Computed values

As2BeK2Rb2 (space group R-3m, No. 166) | r²SCAN with spin–orbit coupling | valence-band spin splitting Δ_v 0.00 meV | spin-splitting parameter α of the valence band 0.00 eV Å | spin splitting of the conduction band 0.00 meV | k-linear conduction-band spin-splitting coefficient 0.00 eV Å
C14H12CdN4OS2 (space group C2/c, No. 15) | r²SCAN with spin–orbit coupling | valence-band spin splitting Δ_v 0.00 meV | spin-splitting parameter α of the valence band 0.00 eV Å | spin splitting of the conduction band 0.00 meV | k-linear conduction-band spin-splitting coefficient 0.00 eV Å